Calculated properties

crystal & symmetry & system & theory & average distance between the defect Be and its 4 neighbouring Ge atoms in a supercell of 64 lattice sites sampled at a single k-point [angstrom] \\
\hline
diamond-cubic Ge & Fd-3m & Be on Ge's site, at the measured lattice, charge -2, Td symmetry & DFT-PBEsol & 2.232 \\